DFT results

- CH3Br adsorbed on Si-terminated ZrSi2(021) (axes c < a < b): rev-vdW-DF2 zero-point energy change on adsorption 0.01 eV, net Bader charge on the adsorbate -0.09 e, work function change on adsorption (one adsorbate per 0.92 nm²) -0.70 eV, highest harmonic wavenumber of the adsorbate 3105 cm-1